Within DFT-r2SCAN, rhombohedral CaZnAl2 [R-3m] is found to have a density of electronic states g(E) within roughly 0.2 eV on either side of the Fermi level of 0.383 states/eV per atom, an average Fermi velocity of 6.749 10⁵ m/s, an orientationally averaged unscreened plasma frequency of 4.886 eV, a basal-plane Drude plasma energy ħω_p of 5.016 eV, an ω_p ∥ c of 4.617 eV and an orientationally averaged ρλ figure of merit of 15.77 10⁻¹⁶ Ω m². Within WC, rhombohedral Ca2Pd3Ga [R-3m] is found to have a density of electronic states g(E) within roughly 0.2 eV on either side of the Fermi level of 0.405 states/eV per atom. Ba2IrO4 [I4/mmm] (-0.5% uniaxial strain along [110]) was studied in DFT-PBEsol, where its density of electronic states g(E) within roughly 0.2 eV on either side of the Fermi level equals 0.509 states/eV per atom, its strain energy equals 0.187 meV per atom and its uniaxial tensile stress (negative in compression) equals -0.828 GPa. Within vdW-DF2, BaMg2Ag4 [I4/mmm] (remark: doubtful) is found to have a density of electronic states g(E) within roughly 0.2 eV on either side of the Fermi level of 0.364 states/eV per atom.